Q: What does r2SCAN+U give for CoP4O12 in P21?
A: The 3d orbital population per Co atom (occupied states) is 6.7, the centre of gravity of the occupied Co 3d states with respect to the top of the valence band is -4.69 eV, the 3p orbital population per P atom (occupied states) is 1.1, the centre of gravity of the occupied P 3p states with respect to the top of the valence band is -5.85 eV, the 2p orbital population per O atom (occupied states) is 5.0 and the centre of gravity of the occupied O 2p states with respect to the top of the valence band is -3.04 eV.